First-principles data

monoclinic lanthanum indium antimonide (LaInSb2) (P21/m) / GGA-PBEsol / phonon-limited resistivity along the most conductive direction at room temperature, including spin-orbit coupling 20.32 μΩ cm / maximum-to-minimum directional resistivity ratio including the spin-orbit interaction 7.77 / electrical resistivity due to phonon scattering at 77 K in the Ziman approximation, with spin-orbit interaction 6.69 μΩ cm / phonon-limited temperature coefficient of resistivity α (300 K, SOC included) 0.344 % per K / Drude momentum relaxation time at room temperature including spin–orbit interaction 11.5 fs / plasma frequency (PBEsol+SOC) 3.63 eV
SbPo2Te2 (R-3m) / GGA-PBEsol / phonon-limited resistivity along the most conductive direction at room temperature, including spin-orbit coupling 31.84 μΩ cm / maximum-to-minimum directional resistivity ratio including the spin-orbit interaction 1.51 / electrical resistivity due to phonon scattering at 77 K in the Ziman approximation, with spin-orbit interaction 8.16 μΩ cm / phonon-limited temperature coefficient of resistivity α (300 K, SOC included) 0.339 % per K / Drude momentum relaxation time at room temperature including spin–orbit interaction 4.9 fs / plasma frequency (PBEsol+SOC) 5.27 eV
tetragonal Ta-V-Re compound Ta2VRe2 (P4/mmm) / GGA-PBEsol / phonon-limited resistivity along the most conductive direction at room temperature, including spin-orbit coupling 4.95 μΩ cm / maximum-to-minimum directional resistivity ratio including the spin-orbit interaction 1.98 / electrical resistivity due to phonon scattering at 77 K in the Ziman approximation, with spin-orbit interaction 0.71 μΩ cm / phonon-limited temperature coefficient of resistivity α (300 K, SOC included) 0.381 % per K / Drude momentum relaxation time at room temperature including spin–orbit interaction 37.5 fs / plasma frequency (PBEsol+SOC) 4.69 eV
rhombohedral scandium hafnium nitride (ScHfN2) (R-3m) / GGA-PBEsol / phonon-limited resistivity along the most conductive direction at room temperature, including spin-orbit coupling 10.03 μΩ cm / maximum-to-minimum directional resistivity ratio including the spin-orbit interaction 1.02 / electrical resistivity due to phonon scattering at 77 K in the Ziman approximation, with spin-orbit interaction 0.66 μΩ cm / phonon-limited temperature coefficient of resistivity α (300 K, SOC included) 0.482 % per K / Drude momentum relaxation time at room temperature including spin–orbit interaction 10.6 fs / plasma frequency (PBEsol+SOC) 6.75 eV